First-principles data

optB88-vdW predicts that TaWN2 (P-6m2) has a lowest optical phonon at the zone centre (negative if imaginary) of 119.5 cm⁻¹.
PBEsol predicts that CaAuP (I$\bar{4}$m2) has a lowest optical phonon at the zone centre (negative if imaginary) of 52.91 cm⁻¹.
PBEsol predicts that CaCoGe (P4/nmm) has a lowest optical phonon at the zone centre (negative if imaginary) of 129.2 cm⁻¹.
PET-OMat-S (machine-learned potential) gives Ga$_6$AlN$_2$As$_5$ (Cm) a lowest optical phonon at the zone centre (negative if imaginary) of 55.90 cm⁻¹.
PBEsol predicts that CdPb$_4$SeTe$_4$ (Imm2) has a lowest optical phonon at the zone centre (negative if imaginary) of 19.94 cm⁻¹.
PET-OMat-S (machine-learned potential) predicts that BaRuN3 (Pmc21) has a lowest optical phonon at the zone centre (negative if imaginary) of 44.17 cm⁻¹.
HISS predicts that PbTiH$_4$ (R$\bar{3}$m) has a lowest optical phonon at the zone centre (negative if imaginary) of -459.9 cm⁻¹.
rVV10 gives COSe (R3m) (+4.5% biaxial strain in the (10-10) plane, other dimensions held) a lowest optical phonon at the zone centre (negative if imaginary) of 77.24 cm⁻¹.